Simulation summary

PBEsol run on MgHfPt₄Zn₂ [P4/mmm] finished: ΔH_f = -0.78 eV/atom
PET-OMat-S (machine-learned potential) run on Ta₅Rh [P4/mmm] finished: ΔH_f = -0.19 eV/atom
SCAN run on SnGeSSe₃ [P3m1] (remark: doubtful: it includes the strain energy of another functional's geometry) finished: ΔH_f = -0.24 eV/atom
PBEsol run on CaGa₂Se₂Te₂ [Cccm] finished: ΔH_f = -0.82 eV/atom